Relaxed structures from a DFT study of interstitial B at the coincidence interface of B20 CoSi(001) with O-terminated α-quartz SiO2(0001)

They can include metastable forms and reference structures, such as a clean host or a free molecule. Learned potentials proposed many of the starting structures, and made any amorphous part.

A periodic cell (Co81O84Si116), relaxed in r2SCAN with the first 53 atoms held:
281
Lattice="8.7644 0 0 -4.3822 17.5288 0 0.4487 0.4788 22.386" pbc="T T T"
Si 4.961 2.106 0.055
Si 5.24 7.024 0.192
Co 1.742 8.999 0.379
Si 0.798 11.449 0.407
Si 0.875 2.585 0.453
Si -3.545 15.672 0.505
Si 0.904 15.664 0.513
Co 1.72 0.313 0.612
Co 6.08 4.742 0.554
Co 1.71 4.808 0.555
Si 0.775 6.864 0.585
Co 6.117 9.206 0.722
Co 1.696 13.531 0.729
Co 6.09 0.322 0.773
Co -2.66 13.545 0.801
Si -0.496 4.602 1.247
Si 8.269 0.207 1.279
Si -0.508 8.976 1.32
Si 3.877 13.313 1.329
Si 3.868 0.141 1.441
Co 3.057 2.437 1.383
Si 3.843 4.599 1.356
Co -1.408 6.84 1.446
Co 3.075 6.915 1.446
Si 3.875 9.056 1.356
Co -1.292 11.284 1.366
Si -0.504 13.457 1.439
Co 7.423 2.461 1.516
Co 2.893 11.208 1.535
Co -1.381 15.606 1.588
Co 3.031 15.618 1.562
Si 5.923 9.866 20.24
Si 1.779 1.91 20.289
Si 1.935 6.838 20.293
Si 1.665 12.05 20.29
Si -2.712 14.77 20.303
Si 1.408 17.558 20.334
Si 5.902 5.007 20.362
O 5.599 11.293 20.96
O 2.257 5.487 21.055
O 2.32 0.68 21.152
O 5.605 1.396 21.216
O 0.958 2.953 21.24
O -2.026 13.551 21.185
O 5.63 6.295 21.336
O 5.339 15.816 21.296
O 1.158 16.252 21.252
O 1.503 8 21.426
O 6.083 8.739 21.401
O 1.635 10.843 21.438
O 1.351 13.187 21.415
O 6.093 3.86 21.544
Si -2.283 12.115 22.076
Si 6.032 3.793 2.649
Co 0.831 1.566 2.686
Co 5.19 1.59 2.738
Si 1.703 3.8 2.687
Co 0.835 5.947 2.707
Co 5.179 5.957 2.681
Si 1.686 8.203 2.69
Si 6.037 8.175 2.727
Co 0.754 10.288 2.694
Co 5.194 10.341 2.79
Si -2.734 12.515 2.778
Si 1.659 12.567 2.793
Co 0.803 14.727 2.842
Co 5.151 14.711 2.784
Si -2.724 16.944 2.785
Si 1.687 16.944 2.817
Si -1.331 5.955 3.521
Si 3.059 5.982 3.541
Si -1.357 10.359 3.543
Si 3.047 1.588 3.557
Si 7.436 1.591 3.577
Co -0.411 3.726 3.592
Co 3.933 3.717 3.6
Co -0.445 8.102 3.615
Co 3.934 8.122 3.634
Si 3.041 10.358 3.586
Si -1.352 14.736 3.648
Si 3.039 14.735 3.636
Co -0.461 12.484 3.674
Co 3.911 12.482 3.686
Co -0.451 16.877 3.703
Co 3.94 16.888 3.678
Co 6.12 4.638 4.842
Co 1.734 0.274 4.937
Si 0.858 2.4 4.947
Si 5.249 2.4 4.947
Co 1.74 4.64 4.864
Si 0.88 6.785 4.925
Si 5.247 6.778 4.913
Co 1.73 9.035 4.884
Co 6.101 9.026 4.893
Co -2.662 13.409 4.946
Co 6.12 0.268 4.959
Si 0.852 11.166 4.965
Si 5.24 11.174 4.991
Co 1.728 13.403 4.97
Si -3.538 15.561 5.013
Si 0.862 15.567 5.037
Si -0.499 4.595 5.72
Si 3.874 4.607 5.713
Si -0.531 8.984 5.738
Si 3.861 0.218 5.847
Si 8.237 0.207 5.828
Co 3.001 2.435 5.807
Co 7.384 2.451 5.831
Co -1.379 6.828 5.754
Co 3.01 6.832 5.806
Si 3.865 8.975 5.768
Co -1.386 11.222 5.845
Si -0.516 13.369 5.817
Si 3.862 13.355 5.822
Co 2.966 11.226 5.853
Co -1.393 15.632 5.87
Co 2.99 15.62 5.883
Co 5.2 5.937 7.045
Co 0.769 1.53 7.097
Co 5.215 1.544 7.113
Si 1.676 3.758 7.109
Si 6.087 3.822 7.094
Co 0.816 5.912 7.054
Si 1.7 8.12 7.139
Si 6.06 8.147 7.099
Co 0.809 10.242 7.067
Co 5.159 10.287 7.112
Co 0.817 14.691 7.138
Co 5.149 14.703 7.149
Si -2.727 12.541 7.206
Si -2.73 16.91 7.217
Si 1.64 12.486 7.349
Si 1.677 16.96 7.314
Co -0.418 3.731 7.946
Co 3.873 3.799 7.853
Si -1.287 5.999 7.906
Co -0.447 8.092 7.928
Si 2.991 10.291 7.931
Si 2.95 14.639 7.944
Si -1.359 14.678 7.901
Si 7.422 1.538 8.049
Si 3.065 1.597 7.976
Si 3.09 5.941 8.018
Co 3.913 8.092 8.036
Si -1.25 10.417 8.031
Co 3.896 12.477 8.02
Co -0.543 12.572 8.03
Co 3.893 16.887 8.122
Co -0.459 16.863 8.164
Co 1.668 0.35 9.225
Si 5.199 2.775 9.205
Co 1.681 4.647 9.232
Co 6.208 4.769 9.176
Co 6.14 9.053 9.166
Si 5.272 6.77 9.344
Co -2.733 13.382 9.348
Si 0.824 6.788 9.396
Co 1.752 8.925 9.377
Co 0.681 11.101 9.441
Si 5.241 11.117 9.445
Co 1.708 15.915 9.402
Si 0.857 2.455 9.497
Co 1.853 13.297 9.62
Si -2.736 15.691 9.748
Co 5.441 0.685 9.754
Co 3.933 14.966 9.838
Co -0.533 14.94 9.945
Co 7.273 2.582 10.022
Si -0.502 9.111 9.988
Co 2.924 11.069 9.979
Co 3.163 2.249 10.094
Co -1.313 6.99 10.139
Si 4.022 9.03 10.141
Si -0.492 4.704 10.176
Co 2.946 6.758 10.18
Si 3.21 17.473 10.246
Si -0.785 12.638 10.375
Si -0.946 17.456 10.55
Si 4.063 12.899 10.596
Si 1.967 5.083 11.349
Si 1.692 14.73 11.291
Si 1.588 10.011 11.415
Si 5.71 1.954 11.523
O 4.018 8.062 11.569
O 3.854 17.626 11.78
O 0.273 4.95 11.879
O -1.157 12.224 11.946
O 4.305 2.698 12.004
O 7.189 6.798 11.998
O 0.19 14.986 12.01
O 0.128 9.981 12.213
O 4.281 12.727 12.225
O -1.199 17.133 12.178
O 2.623 4.534 12.728
O 2.576 14.708 12.674
O 2.48 9.711 12.775
O 6.571 1.804 12.907
Si -0.619 5.967 12.93
Si 7.944 0.934 13.144
Si 3.623 8.612 13.072
Si -0.543 11.21 13.051
Si -0.444 16.04 13.105
Si 3.703 3.489 13.305
Si 3.684 13.73 13.341
O 0.406 1.901 13.577
O 0.514 6.842 13.671
O 4.879 9.308 13.77
O 0.559 12.038 13.891
O 4.861 14.648 13.913
O 0.692 16.813 13.936
O 7.423 4.986 13.991
O 3.053 7.427 14.008
O -1.584 10.497 14.033
O 4.855 4.288 14.064
O -1.37 15.204 14.117
O 2.95 2.412 14.229
O 3.222 17.468 14.369
O 3.018 12.846 14.51
Si 1.478 2.043 14.798
Si 1.666 7.061 14.774
Si 6.041 9.68 14.816
Si 6.183 4.575 14.937
Si -2.652 14.634 14.916
Si 1.639 12.239 15.077
Si 1.817 17.067 15.068
O 1.552 0.614 15.516
O 6.573 8.317 15.517
O -2.397 13.139 15.487
O 1.877 5.715 15.623
O 6.56 3.232 15.74
O 1.228 8.276 15.741
O 1.98 10.816 15.743
O 1.071 3.203 15.847
O 5.858 5.791 15.947
O 2.091 15.694 15.858
O 5.694 0.733 16.037
O 5.5 10.668 15.974
O 1.047 13.273 16.176
O -3.008 15.572 16.166
Si 6.123 7.225 16.633
Si 1.489 9.581 16.647
Si 5.869 12.1 16.629
Si 1.438 4.554 16.659
Si -3.016 17.084 16.714
Si 6.02 2.131 16.798
Si 1.472 14.652 16.921
O 4.738 7.702 17.322
O 4.513 12.608 17.338
O 0.105 9.994 17.37
O 4.692 2.697 17.512
O 0.103 4.977 17.465
O 4.34 17.284 17.482
O 0.157 15.315 17.564
O 2.689 4.378 17.66
O 7.29 7.077 17.745
O 2.635 9.28 17.733
O -1.696 11.923 17.71
O -1.721 17.25 17.658
O 7.188 1.893 17.88
O 2.607 14.337 18.029
Si 3.827 8.452 18.422
Si -0.632 10.946 18.44
Si 3.784 3.569 18.528
Si -0.535 6.01 18.533
Si -0.671 16.357 18.49
Si 8.162 0.81 18.585
Si 3.78 13.361 18.559
O 0.703 1.549 19.134
O 0.346 17.435 19.128
O 4.739 9.516 19.23
O 0.465 11.841 19.233
O 4.747 4.62 19.327
O 0.654 6.788 19.283
O 4.909 14.191 19.336
O 3.207 7.39 19.452
O -1.425 9.994 19.479
O 3.061 12.26 19.523
O -1.492 15.433 19.516
O 3.052 2.623 19.578
O 7.294 5.2 19.583
O 2.911 17.575 19.718

A slab (BCo81O84Si116, net moment 18.3 μB), relaxed in r2SCAN with the first 53 atoms held:
282
Lattice="8.7644 0 0 -4.3822 17.5288 0 0 0 35.24" pbc="T T F"
Si 1.779 1.91 15.223
Si 1.935 6.838 15.227
Si 5.923 9.866 15.174
Si 1.665 12.05 15.224
Si -2.712 14.77 15.237
Si 5.79 0.029 15.268
Si 5.902 5.007 15.296
O 5.599 11.293 15.894
O 2.257 5.487 15.989
O 2.32 0.68 16.086
O -2.026 13.551 16.119
O 5.605 1.396 16.151
O 0.958 2.953 16.174
O -3.425 15.816 16.23
O 1.158 16.252 16.186
O 5.63 6.295 16.271
O 6.083 8.739 16.335
O 1.351 13.187 16.349
O 1.503 8 16.36
O 1.635 10.843 16.373
O 6.093 3.86 16.478
Si -2.283 12.115 17.011
Si 5.41 2.585 17.376
Si 5.689 7.503 17.513
Co 2.191 9.478 17.699
Si 1.246 11.928 17.727
Si 1.324 3.064 17.773
Si 1.353 16.142 17.834
Si -3.097 16.15 17.826
Co 2.169 0.791 17.932
Co 6.529 5.221 17.875
Co 2.159 5.287 17.875
Si 1.224 7.343 17.906
Co -2.199 9.685 18.043
Co 2.145 14.01 18.05
Co 6.538 0.801 18.093
Co -2.212 14.024 18.121
Si -0.047 0.686 18.599
Si -0.047 5.081 18.567
Si -0.059 9.455 18.641
Si 4.325 13.792 18.649
Co 3.506 2.916 18.703
Si 4.292 5.077 18.677
Si 4.324 9.534 18.676
Co -0.844 11.763 18.687
Si 4.316 0.619 18.761
Co 7.871 2.94 18.836
Co -0.959 7.318 18.767
Co 3.523 7.393 18.766
Si -0.055 13.936 18.759
Co 3.342 11.687 18.855
Co -0.933 16.084 18.909
Co 3.48 16.097 18.883
O 3.848 3.492 6.538
O -0.762 5.774 6.506
O 3.691 8.128 6.611
O -0.449 11.113 6.556
O -0.418 16.075 6.574
O 7.139 1.268 6.732
O 3.517 12.847 6.787
O 1.089 4.452 7.749
O 6.396 2.265 7.752
O 1.151 9.536 7.786
O 1.087 14.443 7.926
O 2.408 15.056 7.936
O 2.388 5.029 8.037
Si -0.183 5.534 7.993
Si 3.532 3.786 8.101
Si 3.532 8.8 8.071
O 2.458 10.098 8.081
Si -0.073 10.659 8.057
Si 3.467 13.757 8.115
Si -0.099 15.624 8.086
Si 7.649 1.365 8.268
O 4.855 14.47 8.533
O 0.299 2.002 8.616
O 4.867 9.469 8.677
O 0.431 6.814 8.757
O -1.312 9.951 8.804
O -1.333 14.918 8.845
O 2.893 2.534 8.912
O 4.758 4.42 8.937
O 7.415 4.909 8.924
O 0.469 11.817 9.04
O 0.449 16.808 9.043
O 3.004 7.641 9.072
O 7.362 0.181 9.313
O 2.985 12.826 9.348
Si 6.145 9.567 9.649
Si -2.713 14.601 9.604
Si 1.508 2.204 9.672
Si 6.116 4.529 9.797
Si 1.616 7.202 9.771
Si 1.658 12.229 10.037
Si 1.663 17.113 10.048
O 6.436 8.156 10.389
O -2.511 13.229 10.438
O 1.642 0.848 10.517
O 6.431 3.11 10.527
O 1.104 8.464 10.644
O 1.172 3.417 10.685
O -3.091 15.762 10.659
O 1.902 5.981 10.789
O 5.815 10.66 10.802
O 2.12 15.776 10.827
O 5.871 5.644 10.95
O 2.117 10.94 10.899
O 5.529 0.693 11.112
O 1.067 13.344 11.062
Si -2.836 12.093 11.52
Si -2.984 17.128 11.494
Si 1.472 4.681 11.627
Si 6.085 7.118 11.562
Si 1.506 9.652 11.634
Si 5.978 2.117 11.723
Si 1.544 14.669 11.844
O 4.73 7.601 12.309
O 4.552 12.431 12.309
O 0.1 4.945 12.447
O 0.127 10.051 12.37
O 4.407 17.283 12.363
O 4.729 2.752 12.511
O -1.695 17.083 12.465
O -1.658 12.01 12.645
O 0.271 15.275 12.618
O 7.234 1.896 12.723
O 2.689 4.418 12.652
O -1.487 7.056 12.672
O 2.616 9.188 12.704
O 2.718 14.29 12.893
Si 8.18 0.797 13.449
Si 3.838 8.403 13.372
Si -0.638 11.012 13.387
Si -0.651 16.327 13.415
Si 3.778 3.598 13.49
Si -0.539 6.011 13.468
Si 3.832 13.283 13.467
O 0.698 1.522 14.087
O 0.284 17.456 14.109
O 0.655 6.792 14.222
O 4.75 9.493 14.162
O 0.442 11.906 14.204
O 4.721 4.652 14.302
O 4.941 14.138 14.266
O -1.427 10.051 14.434
O 3.053 2.633 14.539
O 3.241 7.379 14.456
O 3.068 12.246 14.478
O -1.493 15.452 14.476
O 7.267 0.054 14.585
O 7.304 5.21 14.551
Co 1.267 2.048 20.004
Si 6.479 4.245 19.998
Si 2.151 4.274 20.005
Co 1.255 6.407 20.046
Co 5.622 6.398 20.028
Si 2.136 8.654 20.024
Co 1.22 10.756 19.996
Co 5.629 2.048 20.075
Si 6.478 8.632 20.066
Co 5.616 10.809 20.121
Si -2.287 12.993 20.107
Si 2.103 13.039 20.124
Co -3.169 15.17 20.138
Si -2.283 17.415 20.123
Si 2.138 17.411 20.129
Co 1.236 15.187 20.177
Si 3.475 2.064 20.875
Si 7.894 2.053 20.887
Co 4.383 4.19 20.937
Si -0.889 6.44 20.851
Si 3.496 6.45 20.864
Si -0.922 10.834 20.859
Si 3.48 10.832 20.921
Co 0.03 4.188 20.956
Co 0.006 8.59 20.954
Co 4.379 8.589 20.975
Co -0.014 12.95 21.007
Co 4.362 12.957 21.049
Si -0.917 15.205 20.988
Si 3.483 15.21 20.963
Co 0.015 17.346 21.041
Co 4.38 17.345 21.023
Co 2.187 5.121 22.191
Co 6.575 5.112 22.164
Si 1.31 7.254 22.25
Co -2.217 9.502 22.224
Co 2.17 9.521 22.212
Co 2.178 0.738 22.272
Co 6.585 0.76 22.269
Si 1.331 2.87 22.268
Si 5.687 2.883 22.272
Si 5.697 7.256 22.261
Si 1.282 11.64 22.309
Si 5.678 11.642 22.348
Co -2.247 13.888 22.298
Co 2.179 13.87 22.288
Si -3.094 16.026 22.38
Si 1.29 16.025 22.378
Co 3.464 2.928 23.139
Co 7.817 2.949 23.132
Si -0.06 5.093 23.058
Si 4.325 5.074 23.065
Co -0.94 7.326 23.116
Co 3.448 7.307 23.106
Si -0.085 9.461 23.082
Si 4.317 9.455 23.124
Si -0.058 0.688 23.163
Si 4.301 0.698 23.152
Co -0.958 11.69 23.176
Co 3.396 11.704 23.209
Si -0.113 13.822 23.172
Si 4.312 13.836 23.204
Co -0.964 16.077 23.248
Co 3.434 16.107 23.227
Co 1.239 2.023 24.434
Co 5.661 2.02 24.403
Si 2.135 4.243 24.417
Co 1.249 6.389 24.373
Co 5.641 6.386 24.386
Co 1.266 10.71 24.425
Si 6.537 4.274 24.485
Si 2.136 8.579 24.452
Si 6.514 8.619 24.509
Co 5.615 10.766 24.482
Co 1.194 15.125 24.476
Si 2.057 12.938 24.613
Si -2.283 13.023 24.598
Co -3.169 15.187 24.59
Si -2.264 17.425 24.572
Si 2.139 17.387 24.642
Si 3.332 15.13 25.247
Si 3.53 2.133 25.319
Si 7.898 2.132 25.301
Co 4.411 4.227 25.3
Co 0.017 4.26 25.279
Si 3.523 6.445 25.268
Si -0.859 6.454 25.274
Co 4.376 8.536 25.314
Co 0.004 8.591 25.31
Si -0.841 10.783 25.279
Si 3.454 10.783 25.358
Co -0.124 12.982 25.412
Si -0.89 15.244 25.411
Co 0.014 17.433 25.373
Co 4.357 12.953 25.479
Co 4.374 17.408 25.544
Co 2.167 5.153 26.471
Co 2.201 0.903 26.637
Co 6.572 5.185 26.576
Co 2.192 9.362 26.579
Co -2.159 9.509 26.634
Co 6.574 0.95 26.659
Co 2.207 13.659 26.745
Si 1.264 7.231 26.823
Si 5.528 11.474 26.828
Co -2.239 13.894 26.842
Si 1.267 2.972 26.862
Si 5.653 3.031 26.93
Si 5.662 7.289 26.857
Co 1.722 16.092 26.945
Co 1.1 11.499 26.967
Si -2.793 16.281 26.96
B 0.014 1.272 27.194
Co 4.199 15.184 27.185
Co 7.864 3.068 27.395
Si 4.444 5.171 27.444
Co -0.915 7.325 27.427
Si 4.389 0.903 27.494
Co 3.434 3.122 27.508
Si -0.031 5.174 27.549
Co 3.437 7.204 27.463
Si -1.025 11.954 27.523
Si 0.156 14.146 27.463
Co -0.696 16.252 27.488
Si 4.347 9.295 27.554
Si -0.003 9.387 27.568
Co 3.415 11.352 27.582
Si 4.271 13.259 28.026
Si 3.592 17.123 27.953
Si 2.466 5.4 28.758
Si 1.935 10.185 28.811

A slab (Co81O84Si116, net moment 21.2 μB), relaxed in r2SCAN with the first 53 atoms held:
281
Lattice="8.7644 0 0 -4.3822 17.5288 0 0 0 35.24" pbc="T T F"
Si 1.779 1.91 15.223
Si 1.935 6.838 15.227
Si 5.923 9.866 15.174
Si 1.665 12.05 15.224
Si -2.712 14.77 15.237
Si 5.79 0.029 15.268
Si 5.902 5.007 15.296
O 5.599 11.293 15.894
O 2.257 5.487 15.989
O 2.32 0.68 16.086
O -2.026 13.551 16.119
O 5.605 1.396 16.151
O 0.958 2.953 16.174
O -3.425 15.816 16.23
O 1.158 16.252 16.186
O 5.63 6.295 16.271
O 6.083 8.739 16.335
O 1.351 13.187 16.349
O 1.503 8 16.36
O 1.635 10.843 16.373
O 6.093 3.86 16.478
Si -2.283 12.115 17.011
Si 5.41 2.585 17.376
Si 5.689 7.503 17.513
Co 2.191 9.478 17.699
Si 1.246 11.928 17.727
Si 1.324 3.064 17.773
Si 1.353 16.142 17.834
Si -3.097 16.15 17.826
Co 2.169 0.791 17.932
Co 6.529 5.221 17.875
Co 2.159 5.287 17.875
Si 1.224 7.343 17.906
Co -2.199 9.685 18.043
Co 2.145 14.01 18.05
Co 6.538 0.801 18.093
Co -2.212 14.024 18.121
Si -0.047 0.686 18.599
Si -0.047 5.081 18.567
Si -0.059 9.455 18.641
Si 4.325 13.792 18.649
Co 3.506 2.916 18.703
Si 4.292 5.077 18.677
Si 4.324 9.534 18.676
Co -0.844 11.763 18.687
Si 4.316 0.619 18.761
Co 7.871 2.94 18.836
Co -0.959 7.318 18.767
Co 3.523 7.393 18.766
Si -0.055 13.936 18.759
Co 3.342 11.687 18.855
Co -0.933 16.084 18.909
Co 3.48 16.097 18.883
O 3.842 3.485 6.535
O -0.763 5.763 6.502
O 3.685 8.123 6.611
O -0.452 11.111 6.556
O -0.42 16.076 6.575
O 7.141 1.264 6.729
O 3.514 12.851 6.782
O 6.397 2.261 7.748
O 1.089 4.447 7.749
O 1.147 9.532 7.787
O 1.083 14.441 7.925
O 2.404 15.054 7.934
O 2.389 5.026 8.036
Si -0.182 5.529 7.991
Si 3.532 3.781 8.099
Si 3.529 8.796 8.07
O 2.454 10.095 8.079
Si -0.076 10.656 8.057
Si 3.465 13.757 8.114
Si -0.101 15.623 8.087
Si 7.65 1.361 8.266
O 4.852 14.469 8.534
O 0.3 1.997 8.614
O 4.864 9.467 8.673
O 0.43 6.812 8.75
O -1.315 9.947 8.804
O -1.335 14.916 8.845
O 2.894 2.53 8.912
O 4.761 4.415 8.93
O 7.418 4.905 8.924
O 0.465 11.815 9.04
O 0.447 16.805 9.044
O 3.002 7.639 9.075
O 7.361 0.177 9.311
O 2.982 12.822 9.344
Si 6.141 9.563 9.647
Si -2.714 14.597 9.604
Si 1.509 2.198 9.671
Si 6.117 4.524 9.794
Si 1.611 7.199 9.769
Si 1.655 12.227 10.036
Si 1.663 17.11 10.048
O 6.43 8.151 10.385
O -2.513 13.222 10.434
O 1.643 0.84 10.512
O 6.429 3.105 10.524
O 1.098 8.461 10.641
O 1.172 3.41 10.686
O -3.091 15.755 10.664
O 1.893 5.977 10.786
O 5.811 10.654 10.802
O 2.121 15.773 10.825
O 5.869 5.638 10.947
O 2.114 10.937 10.896
O 5.53 0.689 11.113
O 1.067 13.342 11.061
Si -2.836 12.088 11.518
Si -2.984 17.123 11.493
Si 1.473 4.674 11.626
Si 6.088 7.111 11.559
Si 1.507 9.647 11.631
Si 5.98 2.113 11.723
Si 1.545 14.667 11.844
O 4.74 7.59 12.318
O 4.555 12.428 12.311
O 0.134 10.044 12.378
O 4.409 17.28 12.363
O 4.734 2.747 12.516
O 0.106 4.933 12.456
O -1.693 17.081 12.463
O 2.698 4.417 12.643
O -1.653 12.005 12.639
O 0.274 15.273 12.619
O 7.239 1.894 12.72
O -1.476 7.049 12.661
O 2.626 9.181 12.691
O 2.72 14.287 12.891
Si 8.181 0.794 13.448
Si 3.842 8.4 13.371
Si -0.636 11.009 13.388
Si -0.649 16.326 13.415
Si 3.781 3.596 13.489
Si -0.535 6.007 13.467
Si 3.833 13.281 13.467
O 0.699 1.52 14.087
O 0.284 17.456 14.11
O 0.656 6.79 14.221
O 4.75 9.493 14.162
O 0.442 11.907 14.205
O 4.721 4.651 14.303
O 4.941 14.137 14.267
O -1.427 10.051 14.435
O 3.051 2.634 14.538
O 3.241 7.381 14.457
O 3.068 12.244 14.478
O -1.494 15.451 14.475
O 7.267 0.054 14.584
O 7.303 5.212 14.55
Co 1.258 2.045 20.011
Si 6.478 4.248 20.008
Si 2.15 4.277 20.015
Co 5.62 6.395 20.04
Si 2.137 8.649 20.028
Co 1.22 10.75 19.994
Co 5.627 2.053 20.081
Co 1.253 6.405 20.055
Si 6.476 8.626 20.07
Co 5.617 10.804 20.117
Si -2.289 12.989 20.098
Si 2.106 13.039 20.117
Co -3.169 15.177 20.126
Si -2.281 17.416 20.116
Si 2.134 17.414 20.127
Co 1.238 15.19 20.168
Si 3.477 2.072 20.878
Si 7.885 2.066 20.897
Co 4.38 4.194 20.95
Si -0.891 6.438 20.862
Si 3.493 6.449 20.877
Si -0.921 10.828 20.854
Si 3.481 10.826 20.916
Co 0.026 4.19 20.97
Co 0.009 8.58 20.962
Co 4.378 8.583 20.982
Co -0.001 12.948 20.997
Co 4.358 12.955 21.036
Si -0.914 15.205 20.975
Si 3.484 15.209 20.952
Co 4.376 17.35 21.026
Co 0.015 17.351 21.035
Co 2.164 0.756 22.25
Co 2.183 5.12 22.211
Co 6.574 5.111 22.184
Co -2.212 9.494 22.226
Co 2.173 9.517 22.219
Co 6.577 0.766 22.267
Si 1.32 2.879 22.288
Si 5.68 2.888 22.294
Si 1.31 7.249 22.274
Si 5.697 7.253 22.282
Si 1.287 11.637 22.3
Si 5.677 11.638 22.33
Co -2.237 13.88 22.27
Co 2.181 13.882 22.278
Si -3.092 16.025 22.355
Si 1.289 16.026 22.372
Si 4.284 0.707 23.141
Si -0.064 5.089 23.09
Si 4.321 5.077 23.091
Co -0.939 7.324 23.145
Co 3.448 7.312 23.132
Si -0.078 9.454 23.09
Si 4.318 9.453 23.13
Co -0.95 11.678 23.143
Si -0.065 0.692 23.155
Co 3.454 2.933 23.153
Co 7.808 2.95 23.163
Co 3.393 11.701 23.182
Si -0.101 13.828 23.154
Si 4.305 13.848 23.178
Co -0.958 16.071 23.199
Co 3.413 16.092 23.22
Co 5.647 2.007 24.429
Co 1.247 6.386 24.41
Co 5.643 6.386 24.416
Co 1.275 10.735 24.419
Co 1.232 2.022 24.454
Si 2.132 4.239 24.454
Si 6.532 4.263 24.525
Si 2.144 8.595 24.481
Si 6.519 8.621 24.546
Co 5.624 10.76 24.462
Si -2.265 13.01 24.538
Co 1.244 15.114 24.467
Co -3.144 15.17 24.506
Si -2.264 17.407 24.535
Si 2.109 12.969 24.626
Si 2.117 17.37 24.617
Si -0.838 10.781 25.243
Si 3.5 2.109 25.333
Si 7.893 2.086 25.343
Co 0.01 4.236 25.333
Co 4.406 4.22 25.332
Si -0.862 6.455 25.313
Si 3.532 6.462 25.303
Co 0.011 8.606 25.329
Si 3.471 10.827 25.347
Co -0.093 12.957 25.348
Si -0.885 15.215 25.349
Co -0.057 17.424 25.332
Co 4.386 8.576 25.356
Co 4.371 12.974 25.371
Si 3.462 15.221 25.394
Co 4.38 17.37 25.4
Co 2.181 5.154 26.514
Co 2.174 0.801 26.636
Co 6.57 5.18 26.614
Co 2.2 9.453 26.592
Co 6.567 0.842 26.662
Co -2.148 9.594 26.669
Co -2.169 13.84 26.723
Co 2.251 13.855 26.735
Si 1.275 7.259 26.84
Si 5.532 11.602 26.798
Co 1.312 16.117 26.833
Si 1.269 2.918 26.869
Si 5.666 2.969 26.925
Si 5.668 7.32 26.9
Si -3.064 16.07 26.88
Co 1.133 11.63 27.011
Si 0.109 14.036 27.436
Si 4.339 0.814 27.476
Co 7.868 3.016 27.461
Co 3.445 3.062 27.494
Si 4.423 5.166 27.485
Co 3.443 7.279 27.474
Co -0.901 7.356 27.453
Co 3.439 11.658 27.502
Si -1.039 11.874 27.485
Co -0.892 16.149 27.483
Co 3.546 16.114 27.54
Si -0.045 0.812 27.56
Si -0.027 5.157 27.579
Si 0.043 9.437 27.583
Si 4.324 9.451 27.561
Si 4.397 13.856 27.565
Si 2.44 5.583 28.791
Si 2.066 10.328 28.792
